Computed values

PBE run on Na2Zn (I4/mcm) finished: wavenumber of the lowest-lying optical phonon at the Brillouin zone centre (negative if imaginary) = 76.37 1/cm
PBE run on InNbS3, nanosheet, under an in-plane biaxial strain of -0.75% (remark: doubtful) finished: D(E) averaged from about 0.2 eV below to about 0.2 eV above E_F = 0.370 states/eV per atom
PET-OMat-S (machine-learned potential) run on TaAs (P6_3/mmc) finished: isotropic shear modulus μ (Hill approximation) = 100.5 GPa, VRH-averaged elastic modulus E = 250.9 GPa, total energy with respect to the I41md structure = 110.5 meV atom⁻¹
PBE run on CsTlI2 (P-3m1) finished: compression modulus = 11 GPa